Calculated properties

The reaction PH3(g) → PH2* + H* (dissociative adsorption; PH2 goes to the In atom and H to the As atom) at two bonded surface atoms (bare In and bare As) on bare InAs(110) surface (1.57 nm² surface cell) was studied in r2SCAN+rVV10, where its Bader charge of the reacting As atom at the transition state equals -0.67 e, its Bader charge of the reacting In atom at the transition state equals 0.82 e, its Bader charge of the reacting P atom at the transition state equals 0.79 e and its Bader charge of the reacting H atom at the transition state equals 0.01 e.
Within B3LYP-D4/C-PCM, the third transition state in the aqueous cleavage of the Zn-O bond of Zn(OH)(H2O)2-OGa(OH)2(H2O) (a cluster model of an oxide of In, Ga, Zn or Sn, such as IGZO or ITO) by oxalic acid (3 further explicit waters, etchant at 1 mol/L, a path on which the metal first binds the new group; at this point: Zn-O breaks) is found to have a Zn-O distance (bond to the leaving group) of 2.750 Å and a magnitude of the imaginary frequency of 89 cm-1.
An O atom (bonded to 2 In and 2 Ga; 3.84 Å from the defect) at interstitial H (charge -1; as a hydroxyl; nearest metals In at 2.6 Å, Ga at 2.8 Å, In at 2.9 Å, Ga at 3.0 Å and In at 3.1 Å) in non-crystalline In–Ga–Zn oxide with [In]:[Ga]:[Zn] = 2:3:1 was studied in HSE06 on r2SCAN geometries (remark: such values missed their lab check; a learned potential made the glass; metals trap two of the electrons, and in HSE06 such forms are almost never as stable as charge +1; includes a lasting rearrangement of the glass), where its quadrupole coupling C_Q of ¹⁷O equals 3.28 MHz.
An In atom (bonded to 5 O; 3.04 Å from the defect) at an O vacancy with one H 2.3 Å away (charge +1; as H on metal; the missing O was bonded to 1 In, 1 Ga and 2 Zn; the metals nearest to the vacant site are Ga at 2.0 Å, Zn at 2.2 Å, Zn at 2.4 Å, In at 3.0 Å and Ga at 3.1 Å) in amorphous InGaZnO4 was studied in HSE06 on r2SCAN geometries (remark: such values missed their lab check, which had only other elements; a learned potential made the glass), where its quadrupole coupling C_Q of ¹¹⁵In equals -194 MHz.
Within ωB97M-V/SMD//B3LYP-D4 with no outer waters, [TaO(C7H4O3)(OH)2(H2O)]⁻(aq) (distorted octahedral, singlet, ligand bound by 1 carboxyl O and 1 phenolic O; ligand, in any protonation state: salicylate) is found to have an intrinsic atomic orbital charge on Ta of 1.87 e, an intrinsic atomic orbital charge on the salicylate ligand of -1.23 e, a mean intrinsic atomic orbital charge per hydroxide ligand of -0.47 e, an intrinsic atomic orbital charge on the oxo ligand of -0.82 e, an intrinsic atomic orbital charge on the water ligand of 0.12 e and an intrinsic atomic orbital charge on the most positive H of 0.429 e.
The reaction Ge-S + H2S → Ge-SH + H-S of one molecule with one Ge-S bond in vitreous GeS2 (for one 2.42 Å Ge–S bond selected for low product energy, attacked Ge coordinated by 2 S, leaving S by 2 Ge, Ge–S–Ge angle 89°) was studied in r2SCAN+rVV10 (remark: a learned potential made the glass; other bonds change too; the search may have missed a lower form), where its zero-point correction to the reaction energy (from the free gas and the empty glass) equals 0.06 eV.
interstitial H near the Al2O3/In-terminated InP(001) interface (6.1 Å into the InP from interface 2, the lower cation-terminated (001) face of InP against Al2O3, bonded to 1 P at charge +1, bonded to 1 In at charge -1) was studied in HISS (remark: one site in one model; its depth differs with its charge; the same calculation in HSE06 missed its lab check), where its transition level above valence band of InP (+1/-1) equals 1.53 eV.
Within binary-encounter-Bethe (BEB) theory on G0W0 levels//ωB97X-D3(BJ), gaseous Nb(tBu)Cl4 (name: (tert-butyl)tetrachloroniobium) (remark: not checked against measurements) is found to have a total electron-impact ionization cross section at 12 eV of 0.645 Å², a total electron-impact ionization cross section at 15 eV of 4.25 Å², a total electron-impact ionization cross section at 20 eV of 11.6 Å², a total electron-impact ionization cross section at 30 eV of 21.4 Å², a total electron-impact ionization cross section at 50 eV of 28.9 Å² and a total electron-impact ionization cross section at 70 eV of 30.2 Å².
An Al atom (bonded to 3 O at 1.72 to 1.80 Å and 1 Al at 2.75 Å; 1.6 Å from the defect's centre; 0.4 Å into the amorphous Al2O3 from the interface) at an O vacancy (charge 0; 1.2 Å into the amorphous Al2O3 from the interface) in a stack of amorphous Al2O3 on amorphous In3GaZn2O8 was studied in HSE06 ΔSCF (remark: atoms' shifts narrowly missed their lab check; one small model of the interface; the frozen core made Al's shifts 12% off in test molecules), where its core-level Al 2p binding-energy shift (relative to the mean line inside the amorphous Al2O3 without the defect) equals -1.10 eV.
solid Cd(tmeda)(C8H4F3O2S)2 (C8H4F3O2S has SMILES O=C(C=C([O-])C(F)(F)F)c1cccs1) (molecular crystal, sp. gr. P21/c, Z(primitive) = 4) was studied in PBE0-D4//rev-vdW-DF2 (remark: the same calculation in rev-vdW-DF2 missed its lab check on differences between like compounds), where its static sublimation energy (no vibrations) equals 171.1 kJ/mol, its sublimation enthalpy at 298 K (estimated as the static energy minus 2RT) equals 166.1 kJ/mol and its D4 dispersion part of the static sublimation energy equals 177.1 kJ/mol.
HCHO on the hfac-covered Ir(111) surface (1.9 hfac nm⁻²) (1.61 nm² cell, hfac: hexafluoroacetylacetonate) was studied in rev-vdW-DF2, where its shortest bond from adsorbate C to surface Ir equals 2.11 Å, its shortest bond from adsorbate O to surface Ir equals 2.17 Å, its C-H bond length within the adsorbate equals 1.10 Å and its C-O bond length within the adsorbate equals 1.42 Å.
Within HSE06 on r2SCAN geometries, an In atom (bonded to 5 O; 3.85 Å from the defect) at an O vacancy (charge 0; the missing O was bonded to 3 In and 1 Zn; nearest metals In at 1.8 Å, In at 2.0 Å, Zn at 2.5 Å, In at 2.7 Å and In at 3.5 Å) in amorphous ternary oxide containing indium and zinc in a mole ratio of 1 to 3 (remark: such values missed their lab check, which had only other elements; a learned potential made the glass; it may ionize in a larger cell) is found to have a quadrupole coupling C_Q of ¹¹⁵In of 260 MHz.
The etch step (*Ge)(*GeH)2Ge(OH) + H2O(g) → (*GeH)2Ge(OH)2 + *GeH (H2O breaking the Ge-Ge back bond) on H/Ge(110) at a coverage of one H on every top-layer Ge atom (1.36 nm² surface cell) was studied in HSE06-D3(BJ)//r2SCAN+rVV10 (remark: its k-points omit Γ, so the gap may be too wide; the saddle covers only part of the step), where its theoretical gap of the thin slab with its surface states (at the transition state) equals 2.30 eV.
A Si atom (in H8NSi3; bonded to 2 H and N, and to F of the surface) of reacted trisilylamine (split into FH8NSi3 (with F from the slab, with no bond to the surface) and H (on Si)) on Si(100)-(2×1), with one F on each dimer atom (coverage 0.85 per nm²) was studied in r2SCAN ΔSCF on r2SCAN+rVV10 geometries (remark: its lab check passed, but had no case like this; other products may be lower), where its core-level Si 2p3/2 binding energy (from the vacuum level of the adsorbate-free surface, calibrated to one measured line) equals 107.70 eV, its core-level Si 2p3/2 binding-energy shift (relative to the substrate's own line) equals 2.16 eV, its initial-state part of the Si 2p3/2 shift (relative to the substrate's own line) equals -0.10 eV and its final-state (screening) part of the Si 2p3/2 shift (relative to the substrate's own line) equals 2.26 eV.
Within r2SCAN+rVV10, the band of the skeletal bend at C bonded to Mo and O (mixed with the skeletal bend at Mo bonded to three Al and five C; the 2nd highest in wavenumber of 4 such; 4 modes per cell) at the reacting site after the step Mo(CO)6 → Mo(CO)5* + CO* on Al(111) (clean) (cell area 1.1 nm²) (remark: such values missed their lab check in r2SCAN+rVV10; the product may have lower forms) is found to have a harmonic wavenumber of the band's lowest mode of 471 cm-1 and a harmonic wavenumber of the band's highest mode of 509 cm-1.
Within r2SCAN+rVV10, a surface F atom (bonded to Si, and to Ta of the adsorbate; 0.5 Å below the adsorbate-free surface's top heavy atom) beside intact adsorbed TaCl5 on α-cristobalite SiO2(101) at a surface fluorine coverage of 4.9 nm⁻² (at a coverage of 0.61/nm²) is found to have a bond length F-Si of 1.60 Å and a bond length F-Ta (to the adsorbate) of 2.50 Å.
Within transition-state theory on ωB97M-V//r2SCAN+rVV10, the ligand transfer F* + HBr → Br* + HF, which hands Br to a top Al atom (originally bonded to 6 F) on α-AlF3(01-12) at its sixfold-coordinated site (1.92 nm² surface cell) (remark: r2SCAN+rVV10 missed its lab check on barriers; a higher saddle may lie on the way; a lower path may exist; the products lie above the transition state) is found to have a log10 of the rate of crossing the barrier in s⁻¹ (from the gas at 1 Torr, per free site, 150 °C) of -2.4, a log10 of the rate of crossing the barrier in s⁻¹ (from the gas at 1 Torr, per free site, 250 °C) of -1.5, a log10 of the rate of crossing the barrier in s⁻¹ (from the gas at 1 Torr, per free site, 350 °C) of -0.9, a log10 of the rate constant of crossing the barrier in s⁻¹ (from the adsorbed state, 150 °C) of -1.1, a log10 of the rate constant of crossing the barrier in s⁻¹ (from the adsorbed state, 250 °C) of 1.6 and a log10 of the rate constant of crossing the barrier in s⁻¹ (from the adsorbed state, 350 °C) of 3.5.
A Pt atom (bonded to 1 H at 1.76 Å and 9 Pt at 2.73 to 2.86 Å; bonded to the added H; 2.0 Å into the electrode from the electrode's outer plane) at interstitial H (3.8 Å into the electrode from the electrode's outer plane) in a stack of monoclinic HfO2(010) between Pt(111) electrodes was studied in PBEsol ΔSCF on r2SCAN geometries (remark: atoms' shifts narrowly missed their lab check; one small model of the interface; a lower structure may be missing), where its core-level Pt 4f binding-energy shift (relative to the same atom without the defect) equals 0.08 eV, its initial-state part of the Pt 4f shift (relative to the same atom without the defect) equals -0.05 eV and its final-state (screening) part of the Pt 4f shift (relative to the same atom without the defect) equals 0.13 eV.
The reaction Si-C + CH3OH → Si-OCH3 + H-C of one molecule with one Si-C bond in hydrogenated amorphous silicon carbide (SiC:H) with 42% H (modelled as Si40C44H60) (at one 1.88 Å bond picked for a low transition state, with the attacked Si bonded to 4 C, and the leaving C to 4 Si at angles of 85°, 119° and 137° to the bond) was studied in r2SCAN on r2SCAN+rVV10 geometries (remark: not checked against measurements; the glass is a bond-switching model), where its energy of the molecule beside the bond before it reacts (relative to the free gas and the empty glass) equals 0.11 eV.
Within RPBE on r2SCAN geometries, Sb migration by the vacancy mechanism in Mo3Si (space group Pm-3n) (on Mo's site, paired with a vacancy of Mo) (remark: not checked against measurements; an upper bound; activation energies built on it missed their lab check) is found to have a migration barrier (in all three dimensions) of 2.80 eV and a top of the highest hop in which the guest moves (above the lowest guest-vacancy pair) of 2.63 eV.
A Cl atom (in CH3ClSi; bonded to Si, and to Ru of the surface) of reacted SiMeCl3 (split into CH3ClSi (on O and Ru) and 2 × Cl (on Ru)) on Ru(0001) with a quarter monolayer of atomic oxygen adsorbed at hcp hollows in a (2×2) arrangement (at a coverage of 0.99/nm²) was studied in r2SCAN ΔSCF on r2SCAN+rVV10 geometries (remark: its lab check passed, but had no case like this; other products may be lower), where its core-level Cl 2p3/2 binding energy (from the Fermi level, calibrated to one measured line) equals 198.74 eV.
Ir on Ge's site in rutile GeO2 (space group P42/mnm) (net spin 1 μB at charge 0 and 0 μB at charge -1) was studied in hybrid DFT (HSE06) (remark: such energies were too low in their lab check), where its vertical emission energy if radiative (electron capture at charge 0) equals 0.23 eV, its vertical photoionization energy (electron release from charge -1) equals 1.73 eV, its vertical emission energy if radiative (hole capture at charge -1) equals 2.05 eV and its vertical photoionization energy (hole release from charge 0) equals 3.55 eV.
A substitutional Zr dopant (ZrC) in C (space group Fd-3m) (total spin moment of 1 μB in the +1 charge state and 0 μB in the 0 charge state) was studied in DD-r2SCAN (remark: from an extrapolated curve; such barriers missed their lab check, and real ones can be far lower), where its classical capture barrier from the configuration-coordinate curves (hole capture at charge 0) equals 0.13 eV.
Dissolved La in RhAl (space group Pm-3m) (rich limits set by the pure elements or spontaneous vacancies, ignoring other compounds) was studied in RPBE on r2SCAN geometries (remark: the same calculation in r2SCAN missed its lab check; this route is in doubt), where its equilibrium activation energy of diffusion by Al vacancies, from its most stable site (Rh-rich) equals 1.49 eV and its equilibrium activation energy of diffusion by Al vacancies, from its most stable site (Al-rich) equals 3.08 eV.